First-principles data

[r2SCAN] Ru3ZrSi2 [#191]: volume per atom = 15.2 A^3/atom
[PBEsol] CaBi2SnO6 [R3], +1% uniaxial strain along [11-20]: total energy per atom referenced to zero strain = 0.364 meV/atom, uniaxial stress (tension positive) = 0.812 GPa
[HISS] AuLuBa2O6 [#225]: calculated E_gap = 3.90 eV
[PBEsol] B2NP [#31], P = 12 GPa: volume per atom = 8.1 A^3/atom
[LDA] Sc4SnSe7 [#164]: volume per atom = 23.1 A^3/atom
[MS1] CsCl-type RuV, biaxially strained by +1% in the (110) plane: N(E) within ~0.2 eV of E_F = 1.550 states/eV per atom, average electron speed at the Fermi level = 3.181 10⁵ m/s, total energy per atom referenced to zero strain = 1.486 meV/atom, average in-plane stress (tensile positive) = 3.578 GPa
[r²SCAN-L] Au5Pd3Pt4 [#8]: N(E) within ~0.4 eV of E_F = 0.904 states/eV per atom
[HSE06] Ce2NBi [#129]: calculated E_gap = 0.00 eV
[r2SCAN] Ca5As8 [#12]: theoretical density = 4.014 g/cc, mean nearest-neighbour (NN) spacing = 2.633 Å, lattice parameter a = 7.184 Å, unit-cell parameter b = 12.40 Å, c = 7.808 Å, β (conventional cell) = 107.9 °
[BEEF-vdW] cubic spinel Ga2ZnO4, uniaxial strain ∥ [110]: -1.5%: total energy per atom referenced to zero strain = 1.759 meV/atom, uniaxial stress (tension positive) = -3.291 GPa
[PBEsol] TaNa3SSe3 [#160]: calculated E_g^dir = 2.945 eV
[r2SCAN] HgZn3Mg2O6 [#5]: m_e* = 0.23 m₀
[r2SCAN] Lu2Ba2O5 [#123], (001)-plane biaxial strain: +3%, cell clamped out of plane: total energy per atom referenced to zero strain = 26.84 meV/atom, average in-plane stress (tensile positive) = 7.782 GPa
[PBEsol] PbNaCsF6 [#149] (remark: doubtful): hole conductivity effective mass (directional harmonic mean) = 3.860 m₀
[PET-OMat-S (machine-learned potential)] Pd4ScHfMg2Sr2 [#21]: lowest zone-centre optic mode frequency (negative when imaginary) = 72.16 cm^-1
[PBEsol] TiAs [#194]: volume per atom = 16.8 A^3/atom